rev-vdW-DF2 gives AlH3(N(CH3)3) adsorbed on Al-terminated Al3Ti(110) precovered with 17.9 Ti per nm² (1.4 nm² cell) (remark: the program warned about an electronic state; an adsorbed state may be short-lived; it may split as it lands) an adsorption-induced work function shift Δφ of -0.67 eV and a highest harmonic wavenumber of the adsorbate of 3044 cm⁻¹.